DFT results

| Compound | Symmetry | Method | Remark | ΔEf [eV atom⁻¹] | experimental value |
|---|---|---|---|---|---|
| Al2CuRu | P4/mmm | DFT-PBEsol | - | -0.51 | - |
| Ga6TeS2Se3 | P321 | PBE+D3(BJ) | - | -0.57 | - |
| ordered Zr0.5Ti0.5S2 | Cmmm | DFT-PBE | doubtful: it includes the strain energy of another functional's geometry | -1.28 | - |
| Zr4CN3 | Pm-3m | AM05 | - | -1.83 | - |
| MgGeO3 ilmenite | - | DFT-PBEsol | - | -2.27 | MgGeO3 (phase not stated): formation enthalpy -1208.3 kJ/mol (298 K) |
| ordered Hf0.5Ti0.5Si2 | Amm2 | DFT-PBE | - | -0.56 | - |
| Pb4Hf2TiSnO12 | I4mm | DFT (r2SCAN) | - | -2.48 | - |
| B2 AuMg | Pm-3m | DFT-PBEsol | - | -0.62 | - |